First-principles data

Calculations on BeZrO3 (space group #167) with r2SCAN yield a bulk modulus of 212 GPa.

Calculations on W2ReC3 (space group P-62c) with r2SCAN yield a bulk modulus of 416 GPa.

With r2SCAN, we obtain for SmAl2C2 (space group P-3m1) a bulk modulus of 155 GPa.

Calculations on TiAuTl (space group #216) with r2SCAN yield a bulk modulus of 111 GPa.

Calculations on potassium pentavanadate (space group #2) with r2SCAN+rVV10 yield a bulk modulus of 34 GPa.

Calculations on Ba5Bi6O18 (space group P321) with r2SCAN yield a bulk modulus of 115 GPa.

Calculations on W2HCl5 (space group Cm) with r2SCAN+U+rVV10 yield a bulk modulus of 21 GPa.

Calculations on CoAuO2 (space group R-3m) with r2SCAN+U yield a bulk modulus of 213 GPa.

With r2SCAN, we obtain for Cs5TlSc2(BO3)4 (space group #2) a bulk modulus of 25 GPa.

With r2SCAN, we obtain for CaBi2O4 (space group C2/m) a bulk modulus of 26 GPa.

Calculations on Ti4Ta11 (space group C2/m) with PBEsol yield a bulk modulus of 177 GPa.

With r2SCAN, we obtain for Nb2RhB2 (space group #128) a bulk modulus of 271 GPa.